First-principles data

With r2SCAN meta-GGA, we obtain for LaW2N3 (P2/m, monoclinic) a mass density of 10.92 g/cm³, a formation energy with respect to competing phases of 251 meV atom⁻¹, a cohesive energy of 6.47 eV atom⁻¹ and an electronic density of states at the Fermi level N(EF) of 0.23 per eV per atom.

With r2SCAN+rVV10, we obtain for HgReCl6 (R3, rhombohedral) a mass density of 4.84 g/cm³, a formation energy with respect to competing phases of -18 meV atom⁻¹ and a cohesive energy of 2.97 eV atom⁻¹.